Simulation summary

Task: estimate the vdW-DF2 result for an As substitutional on O (AsO) (5-fold site) in paraelectric Al₂BaO₄ (substitution level 1/24) (remark: doubtful: it includes the strain energy of another functional's geometry).
Answer: substitution energy E_sub 7.4 eV

Task: estimate the N12-SX result for the (100) face of Tl₂FrCl₃ [I4/mmm] (slab thickness = 9.4 Å).
Answer: computed band gap 4.4 eV

Q: What does hybrid DFT (HSE06) give for the (110) surface of Y2ZnIn [P4/mmm] (5.1 Å film)?
A: The work function Φ is 3.5 eV.

Task: estimate the r2SCAN+D3(BJ)-ATM result for a Ba substitutional on La (BaLa) in YbLaS₃ [Cmcm] (substitution level 1/6).
Answer: substitution energy E_sub 2.4 eV

Task: estimate the DFT (PBEsol) result for ordered AgZnIn₀.₇₅Ga₀.₂₅ [P3m1].
Answer: density of electronic states g(E) within roughly 0.4 eV on either side of the Fermi level 0.335 states/eV per atom, highest Γ-point phonon frequency of the simulation cell 178.0 cm^-1 and alloy formation enthalpy from the P3m1 parent compounds AgZnGa and AgZnIn 4.767 meV per atom

Q: What does DFT (r2SCAN) give for LaCa₄Sr₂ [P3m1]?
A: The ΔE_f is 0.1 eV per atom.

Task: estimate the DFT (r2SCAN) result for Nb3WNi4Ge4 [Pm].
Answer: volumetric mass density 9.808 g/cc, mean NN distance 2.442 angstrom, unit-cell parameter a 6.287 angstrom, length of lattice vector b 3.697 angstrom, c 7.196 angstrom and conventional-cell β 91.00 °

Task: estimate the DFT (r2SCAN) result for the (100) face of Ta₃Ge₂ [P4/mbm] (slab thickness = 10.2 Å).
Answer: work function Φ 4.5 eV